Calculated properties

[HSE06] CaGe2Pt4 in #136: DOS within ~0.4 eV of E_F = 0.343 states/eV per atom
[r²SCAN] Ge2OSc4 in #139: lattice parameter a = 4.150 Å, c lattice constant = 14.71 Å, crystal density = 4.471 g/cc, avg. NN distance r_NN = 2.407 Å, shortest interatomic distance = 2.075 Å
[PBEsol] Ra2NaAg3Si2S8 in P2: electron effective mass = 0.24 m0
[PBEsol] (110) AsCCr3 surface in #63, 11.2 Å thick film (remark: not the ground state; doubtful): DOS within ~0.2 eV of E_F = 0.910 states/eV per atom, spin polarization around the Fermi energy = -3.63 %, maximum local spin moment = 1.942 μ_B
[r2SCAN+SOC] ordered Ga0.4Al0.6P0.2As0.8 in #160, Be on the Al site (Be_Al) (site 2 of 3), site fraction 1/21 (remark: doubtful: it includes the strain energy of another functional's geometry): substitution energy E_sub = 1.43 eV
[rev-vdW-DF2] MgAuZn2 in I-4m2, (100) surface, 12.2 Å film: vacuum work function = 4.34 eV
[HSE12] CaPd2Sn, (001)-cut slab, ~11 Å thick, indexed on the ordered crystal's axes, outermost Ca replaced by Sr: DOS within ~0.2 eV of E_F = 0.269 states/eV per atom
[WC] hexagonal PdTe, P on the Te site (P_Te), site fraction 1/16 (remark: doubtful: it includes the strain energy of another functional's geometry): substitution energy E_sub = 0.44 eV
[rev-vdW-DF2] AlNiTa4 in #124, Sn on the Al site (Sn_Al), site fraction 1/4 (remark: doubtful: it includes the strain energy of another functional's geometry): substitution energy E_sub = 1.35 eV
[r²SCAN] Ba2MgOSr in #123, Ca on the Ba site (Ca_Ba), site fraction 1/12: substitution energy E_sub = -0.01 eV
[r²SCAN] CaV2O5 in Pmmn: maximum local spin moment = 0.768 μ_B
[PET-MAD-S 1.6 (machine-learned potential)] (11-20) ordered W0.5Mo0.5AlN2 surface in #156, 4.5 Å thick film: surface energy γ = 1.88 J m-2